Calculated properties

Ag8Mn (space group I4/mmm) by GGA-PBEsol (remark: not the ground state; without LO-TO splitting) → highest optical phonon frequency at Γ 175 cm-1